Computed values

crystal & space group & case & theory & result \\
\hline
quartz (SiO$_{2}$) & No. 152 & - & DFT (r2SCAN) & energy release (−ΔE) for reaction with water ice 0.00 eV per molecule; first-step gravimetric water uptake from ice, relative to the starting solid 0.00 % \\
Ta4CN4 & I4/m & - & DFT (r2SCAN) & bulk modulus B$_{0}$ 286 GPa \\
SrYMgFeO$_{6}$ & No. 7 & - & DFT (r2SCAN) & computed minimum vertical gap between the valence and conduction bands 1.48 eV \\
VW$_{3}$Se$_{5}$S$_{3}$ & No. 160 & - & r²SCAN+rVV10 & D$_{calc}$ 7.79 g/cc; formation energy with respect to competing phases 39 meV/atom; cohesion energy 5.15 eV per atom; density of states at the Fermi energy 0.27 per eV per atom \\
BaPt$_{3}$Zn$_{2}$(10-10) surface & No. 191 & - & r²SCAN+rVV10 & surface formation energy 1.51 J/m^2 \\
PbBiTe$_{2}$ & No. 166 & - & r²SCAN, from the optical spectrum & plasma frequency of the conduction electrons 6.20 eV \\
BiAsSe3 & Pnma & - & r²SCAN+rVV10 & bulk modulus B$_{0}$ 27 GPa \\
KCuS$_{2}$ & No. 15 & - & DFT (r2SCAN) & computed electronic band gap 0.89 eV \\
PbTi$_{3}$O$_{7}$ & No. 11 & - & hybrid DFT (HSE06) & net magnetic moment μ 0.00 Bohr magnetons per atom \\
trigonal GeSb$_{2}$Te$_{4}$ & - & - & r²SCAN+rVV10 & bulk modulus B$_{0}$ 34 GPa \\
Nb$_{3}$VO$_{5}$ & No. 2 & - & r²SCAN+U & modulus of rigidity 88 GPa; Young's modulus of elasticity 222 GPa \\
MgPdO$_{2}$ & No. 131 & temperature: 300, grain: 20 & Boltzmann equation in PET-MAD, on a structure that the potential relaxed and DFT didn't & direction-averaged κ$_{L}$ for 20 nm grains at 300 K from the phonon BTE with an MLIP 12.25 W/mK \\